Ca₂AgCuP₂ (P6̄m2) / DFT-LDA / lowest optical phonon at the zone centre (negative if imaginary) 38.26 cm⁻¹
In2Te (C2/m) / DFT-LDA / density of states within about 0.2 eV of the Fermi level 0.422 states/eV per atom